Calculated properties

Within r²SCAN+rVV10, Zr3Te4 (P63/m) is found to have a states at the Fermi level per eV per atom of its element (Zr 4d) of 0.56, a states at the Fermi level per eV per atom of its element (Te 5s) of 0.004 and a states at the Fermi level per eV per atom of its element (Te 5p) of 0.062.